Calculated properties

Compound; Symmetry; experimental value; Method; Result
B3CsO5; P212121; optical gap = 7.42 eV (absorption edge); HSE06 hybrid DFT; calculated smallest valence-to-conduction band separation at the same k-point 7.25 eV
As2O7RbSc; P21/c; -; r2SCAN meta-GGA; "mass per unit volume 3.69 g/cc; decomposition energy (negative if stable) -38 meV per atom; cohesive energy Ec 4.91 eV atom⁻¹"
CsO8S2Sc; P-3m1; -; HSE06 hybrid DFT; calculated smallest valence-to-conduction band separation at the same k-point 6.25 eV
Ag3RbSeTe; C2/m; -; r2SCAN+rVV10; cell volume per atom 26.4 Å³/atom